Computed values

MgO in Fm-3m, Ga on Mg's site, charge 0, spin 1/2, about Oh symmetry, nucleus: Mg with 6 O at 2.10 to 2.11 Å, 5.16 Å from the atom with the most spin, mean of 24 alike / r2SCAN on HSE06 geometries (remark: this charge is never the stable one; the isotropic part lacks core polarization) / ²⁵Mg isotropic hyperfine coupling constant -0.63 MHz / axial component b of the ²⁵Mg hyperfine tensor (A<sub>∥</sub> = A<sub>iso</sub> + 2b) -0.03 MHz
4H-carborundum, pair made of a Mg dopant on a Si site and a Mg dopant on a Si site, 4H polytype, charge 0, spin 2, on the hexagonal site of Si and the quasi-cubic site of Si, about C1 symmetry, nucleus: Mg with 4 C at 2.05 to 2.15 Å, part of the defect, 2.09 Å from the atom with the most spin / DD-PBE0 on HSE06 geometries (remark: a state with opposed spins is lower; the ground state is unsure; the isotropic part lacks core polarization) / ²⁵Mg isotropic hyperfine coupling constant 2.77 MHz / axial component b of the ²⁵Mg hyperfine tensor (A<sub>∥</sub> = A<sub>iso</sub> + 2b) -0.63 MHz